Simulation summary

ScIn(BO3)2 in R-3, (01-12) surface, ending in half a plane of B2O2 over 2 O, from the bulk band edges; HSE06 hybrid DFT; ionization potential (IP): 9.06 eV
cesium neodymium tetraphosphate (CsNdP₄O₁₂) in P2₁, monoclinic, (101̄) surface, top layer half a plane of O, then 2 O, half a plane of O and NdP, from the bulk band edges; HSE06 hybrid DFT (remark: 4f levels left out); ionization potential (IP): 9.07 eV
GaHo₃S₆(110) slab in Cmc2₁, orthorhombic, top layer S, then Ho, from the bulk band edges; HSE06 hybrid DFT (remark: 4f levels left out); ionization potential (IP): 6.33 eV
Mn₃SrTl₄F₁₂(100) slab in Im3̄m, cubic, top layer half a plane of Tl₄F₂, then F, from the bulk band edges; r2SCAN+U; ionization potential (IP): 4.63 eV
La₂Ca₃Si₄(100) slab in P2₁/c, monoclinic, top layer Si, then La, from the bulk band edges; HSE06 hybrid DFT; ionization potential (IP): 4.55 eV
Sc₃YO₆(201) slab in Ia3̄, cubic, top layer O (out of 4 O), then Sc, ScO, O, 3 O (out of 4 O) and Y₂Sc₂, from the bulk band edges; r2SCAN meta-GGA; ionization potential (IP): 6.39 eV
AlInSb₂(011̄8) slab in R3m, rhombohedral, top layer AlInSb2, then AlInSb2, from the bulk band edges; r2SCAN+rVV10; ionization potential (IP): 4.79 eV
CaPdPt2O6 in Cmmm, (131) surface, ending in O over CaPtO2, from the bulk band edges; HSE06 hybrid DFT; ionization potential (IP): 6.36 eV
Sr₃NF₃(210) slab in Pm3̄m, cubic, top layer SrF₂, then Sr₂NF, from the bulk band edges; r2SCAN meta-GGA; ionization potential (IP): 2.40 eV
GeSi₇(111) slab in P4̄3m, cubic, top layer GeSi₃, then 4 Si, from the bulk band edges; HSE06 hybrid DFT; ionization potential (IP): 5.09 eV
Al₂Ba₃P₄(011) slab in Pnma, orthorhombic, top layer Ba, then P, from the bulk band edges; r2SCAN+rVV10; ionization potential (IP): 2.95 eV
strontium tetraborate (SrB₄O₇) in Pmn2₁, orthorhombic, (100) surface, top layer half a plane of SrO, then B, from the bulk band edges; HSE06 hybrid DFT; ionization potential (IP): 6.16 eV